At the DFT-HSE06 level, the point defect Au_Si in quartz (silica) (space group P3₂21, #154) (energetically preferred configuration in each charge state) (remark: the supercell may bias an open shell's anisotropy; depends on the cell's size; not checked against measurements) shows a defect level E(+1/0) − E_v, hydrostatic strain with ΔV/V₀ = -1.5% of 0.779 eV, a defect level E(+1/0) − E_v, hydrostatic strain with ΔV/V₀ = +1.5% of 0.708 eV, a CTL (+1/0) referenced to the valence band edge, -2% in-plane biaxial strain on (001) of 0.829 eV, a CTL (+1/0) referenced to the valence band edge, +2% in-plane biaxial strain on (001) of 0.662 eV, a Fermi level above E_V at which the stable charge state changes between +1 and 0, for the lowest-energy defect orientation at -1% strain under uniaxial stress along [100] of 0.750 eV and a Fermi level above E_V at which the stable charge state changes between +1 and 0, for the lowest-energy defect orientation at +1% strain under uniaxial stress along [100] of 0.706 eV.
According to DFT-HSE06, the Zn_Ga–Ge_Ga pair in β-gallium(III) oxide (energetically preferred configuration in each charge state) (remark: the pair may not be bound; the supercell may bias an open shell's anisotropy; not checked against measurements) has a defect level E(+2/+1) − E_v, hydrostatic strain with ΔV/V₀ = -1.5% of 0.278 eV, a defect level E(+2/+1) − E_v, hydrostatic strain with ΔV/V₀ = +1.5% of 0.329 eV, a CTL (+2/+1) referenced to the valence band edge, -2% in-plane biaxial strain on (001) of 0.242 eV, a CTL (+2/+1) referenced to the valence band edge, +2% in-plane biaxial strain on (001) of 0.261 eV, a (+2/+1) charge transition level above the VBM at -1% strain under uniaxial stress along [100] of 0.308 eV and a (+2/+1) charge transition level above the VBM at +1% strain under uniaxial stress along [100] of 0.295 eV.
According to DFT-HSE06, Mg on In's site next to Zn on In's site in bixbyite In2O3 (space group Ia-3) (in its lowest form at each charge) (remark: the pair may not be bound; its two charges lie on unlike sites or axes; not checked against measurements) has a defect level E(0/-2) − E_v, hydrostatic strain with ΔV/V₀ = -1.5% of 1.733 eV, a defect level E(0/-2) − E_v, hydrostatic strain with ΔV/V₀ = +1.5% of 1.712 eV, an ε(0/-2) − E_VBM at -2% (001) biaxial strain, lowest-energy orientation of 1.783 eV, an ε(0/-2) − E_VBM at +2% (001) biaxial strain, lowest-energy orientation of 1.717 eV, a Fermi level above E_V at which the stable charge state changes between 0 and -2, for the lowest-energy defect orientation at -1% strain under uniaxial stress along [110] of 1.745 eV and a Fermi level above E_V at which the stable charge state changes between 0 and -2, for the lowest-energy defect orientation at +1% strain under uniaxial stress along [110] of 1.724 eV.
At the DFT-HSE06 level, Ge on Al's site next to Ge on Al's site in wurtzite AlN (space group P63mc) (in its lowest form at each charge) (remark: the pair may not be bound; not checked against measurements) shows a defect level E(+2/0) − E_v, hydrostatic strain with ΔV/V₀ = -1.5% of 4.218 eV, a defect level E(+2/0) − E_v, hydrostatic strain with ΔV/V₀ = +1.5% of 4.077 eV, a CTL (+2/0) referenced to the valence band edge, -2% in-plane biaxial strain on (001) of 4.327 eV, a CTL (+2/0) referenced to the valence band edge, +2% in-plane biaxial strain on (001) of 3.938 eV, a Fermi level above E_V at which the stable charge state changes between +2 and 0, for the lowest-energy defect orientation at -1% strain under uniaxial stress along [100] of 4.181 eV and a Fermi level above E_V at which the stable charge state changes between +2 and 0, for the lowest-energy defect orientation at +1% strain under uniaxial stress along [100] of 4.108 eV.